Calculated properties

Formula  Space group  Case  Theory  Remark  Result
VHf<sub>2</sub>Se<sub>6</sub>  -  sheet, -0.5% equibiaxial in-plane strain  WC  -  average DOS within approximately ±0.2 eV of the Fermi level 0.524 states/eV per atom; spin polarization near the Fermi level 83.32 %; max. atomic spin moment m<sub>s</sub> 1.201 Bohr magnetons
AlFeLa<sub>2</sub>O<sub>6</sub>  P4/mmm  -  DFT-LDA  -  average DOS within approximately ±0.2 eV of the Fermi level 0.267 states/eV per atom; spin polarization near the Fermi level -55.95 %
cubic double perovskite OsMgBa<sub>2</sub>O<sub>6</sub>  -  pressurized to 3 GPa  r²SCAN  -  average DOS within approximately ±0.2 eV of the Fermi level 0.407 states/eV per atom; spin polarization near the Fermi level 99.92 %; max. atomic spin moment m<sub>s</sub> 0.876 Bohr magnetons
InBaSb  I4<sub>1</sub>md  cell parameters taken from BaInAs  GGA-PBE  -  average DOS within approximately ±0.2 eV of the Fermi level 0.318 states/eV per atom
MoVS<sub>2</sub>Te<sub>2</sub>  P-6m2  -  DFT-LDA  -  average DOS within approximately ±0.2 eV of the Fermi level 0.639 states/eV per atom; max. atomic spin moment m<sub>s</sub> 0.000 Bohr magnetons
Cu<sub>3</sub>Pt  Pm-3m  pressurized to 2.5 GPa  GGA-PBE  doubtful  average DOS within approximately ±0.2 eV of the Fermi level 0.447 states/eV per atom; average Fermi velocity 5.295 10⁵ m/s
LuCu<sub>2</sub>Y  Fm-3m  -  GGA-PBEsol  -  average DOS within approximately ±0.2 eV of the Fermi level 0.523 states/eV per atom; average Fermi velocity 5.354 10⁵ m/s; G<sub>VRH</sub> 40.85 GPa; E<sub>Hill</sub> 105.3 GPa; single-crystal elastic constant C11 133.1 GPa; single-crystal elastic constant C12 57.89 GPa
Al<sub>4</sub>CuCo  R-3m  -  DFT-LDA  -  average DOS within approximately ±0.2 eV of the Fermi level 0.482 states/eV per atom
Fe<sub>3</sub>Mn  Cmmm  -  GGA-PBE  -  average DOS within approximately ±0.2 eV of the Fermi level 1.028 states/eV per atom; average Fermi velocity 3.011 10⁵ m/s; spin polarization near the Fermi level 46.04 %; max. atomic spin moment m<sub>s</sub> 2.297 Bohr magnetons
WC-type NbN  P-6m2  -  RPBE  -  average DOS within approximately ±0.2 eV of the Fermi level 0.114 states/eV per atom
Si2AlMo2N5  R3m  -  GGA-PBE  -  average DOS within approximately ±0.2 eV of the Fermi level 0.208 states/eV per atom
Au3Cu  Pm-3m  -  GGA-PBEsol  doubtful  average DOS within approximately ±0.2 eV of the Fermi level 0.264 states/eV per atom
Al<sub>2</sub>Co  Cmmm  pressurized to 10 GPa  r²SCAN  -  average DOS within approximately ±0.2 eV of the Fermi level 0.361 states/eV per atom
IrTiHf<sub>2</sub>Si<sub>4</sub>  Pm  -  r²SCAN  -  average DOS within approximately ±0.2 eV of the Fermi level 0.415 states/eV per atom
AlGaNi<sub>2</sub>  P4/mmm  under biaxial strain of +1% in the (110) plane  GGA-PBE  -  average DOS within approximately ±0.2 eV of the Fermi level 0.430 states/eV per atom; average Fermi velocity 6.816 10⁵ m/s; strain-induced change in total energy 1.119 meV atom⁻¹; avg. in-plane stress (+ = tension) 1.361 GPa
Zr<sub>2</sub>Hf<sub>3</sub>N<sub>5</sub>  R-3m  -  SCAN  -  average DOS within approximately ±0.2 eV of the Fermi level 0.322 states/eV per atom
NiCdO<sub>2</sub>  P3m1  cell parameters taken from CdZnO<sub>2</sub>  r²SCAN  -  average DOS within approximately ±0.2 eV of the Fermi level 0.430 states/eV per atom; average Fermi velocity 2.042 10⁵ m/s; spin polarization near the Fermi level -93.88 %; max. atomic spin moment m<sub>s</sub> 1.583 Bohr magnetons
SnGe  P3m1  -  GGA-PBEsol  -  average DOS within approximately ±0.2 eV of the Fermi level 0.119 states/eV per atom
Ag<sub>2</sub>Sc  I4/mmm  +1.5% strain applied along the [110] axis  DFT-LDA  -  average DOS within approximately ±0.2 eV of the Fermi level 0.439 states/eV per atom
Cu<sub>3</sub>Pd<sub>3</sub>Ge<sub>2</sub>  R-3m  pressurized to 4 GPa  r²SCAN  -  average DOS within approximately ±0.2 eV of the Fermi level 0.320 states/eV per atom
CuCoTi<sub>2</sub>  P4/mmm  under biaxial strain of +0.5% in the (100) plane  DFT-LDA  -  average DOS within approximately ±0.2 eV of the Fermi level 1.303 states/eV per atom; average Fermi velocity 2.416 10⁵ m/s
LaCeSb<sub>2</sub>Te<sub>2</sub>  P4mm  -1% strain applied along the [100] axis  GGA-PBEsol  doubtful  average DOS within approximately ±0.2 eV of the Fermi level 1.036 states/eV per atom; spin polarization near the Fermi level 71.87 %
Co3In2Te2  R-3m  -  GGA-PBE  -  average DOS within approximately ±0.2 eV of the Fermi level 0.866 states/eV per atom; spin polarization near the Fermi level -42.84 %; max. atomic spin moment m<sub>s</sub> 0.764 Bohr magnetons
YCo5  P6/mmm  -2.25% uniaxial strain along [0001]  DFT-LDA  -  average DOS within approximately ±0.2 eV of the Fermi level 1.788 states/eV per atom; spin polarization near the Fermi level -60.65 %